formula  case  method  result
an intermediate of the gas-phase ligand exchange HfF4 + Ga(CH3)3 → Hf(CH3)F3 + Ga(CH3)2F  singlet, with both the old and the new bonds  ωB97X-D3(BJ)  r(Hf–F) of the scissile bond 2.06 Å; Mayer bond order of the Hf–F bond broken in the reaction 0.60; r(Ga–C) of the scissile bond 2.03 Å; Mayer bond order of the Ga–C bond broken in the reaction 0.84; r(Hf–C) for the bond made in the reaction 2.69 Å; Mayer bond order of the Hf–C bond formed in the reaction 0.25
gas-phase reaction HfHF3 + H2 → HfH2F2 + HF  -  ωB97X-D3(BJ)  d(Hf-F) for the reacting bond of reactant 1 1.90 Å; BO_Mayer(Hf–F) of the reacting bond in reactant 1 0.99; Hf partial charge in the first reactant (Hirshfeld scheme) 0.96 e; reactive hydrogen–hydrogen bond length in the second reactant 0.76 Å; Mayer bond index of the reacting H–H bond of the second reactant 1.00
the gas-phase protolysis HfF4 + CH3C(O)OH → Hf(CH3C(O)O)F3 + HF  -  ωB97X-D3(BJ)  d(Hf-F) for the reacting bond of reactant 1 1.90 Å; BO_Mayer(Hf–F) of the reacting bond in reactant 1 0.98; Hf partial charge in the first reactant (Hirshfeld scheme) 1.07 e; internuclear distance of the reacting H–O bond in the second reactant 0.97 Å; Mayer bond order in reactant 2 of the H–O bond involved in the reaction 0.95
gas-phase reaction HfH3F + H2 → HfH4 + HF  -  ωB97X-D3(BJ)  d(Hf-F) for the reacting bond of reactant 1 1.89 Å; BO_Mayer(Hf–F) of the reacting bond in reactant 1 1.04; Hf partial charge in the first reactant (Hirshfeld scheme) 0.81 e; reactive hydrogen–hydrogen bond length in the second reactant 0.76 Å; Mayer bond index of the reacting H–H bond of the second reactant 1.00